At the DFT (PBEsol) level, an arsenic-on-gold substitution (As_Au) in beta-Ti3Au (1 out of 8) shows a substitution energy of -0.79 eV.